{"formula": "surface obtained by adding 16.7 Cl atoms per nm² to bare Cu(110)", "case": "recoil ejection of Cu from the surface, outward normal kick, Cu site with 2 Cu-Cu and 4 Cu-Cl bonds to the surface, 1.65 Å down from the uppermost atom, 0.72 nm² surface cell at 0 K", "xc": "DFT-r2SCAN", "mean length of the Cu-Cu bonds anchoring it to the surface, before the kick [Å]": 2.69, "mean copper-chlorine bond length to the surface before the kick [Å]": 2.34, "Bader partial charge on the recoil copper atom before it is kicked [e]": 0.66, "avg. Bader charge (bonded Cl neighbors, pre-kick) [e]": -0.55, "avg. Bader charge (bonded Cu neighbors, pre-kick) [e]": 0.62}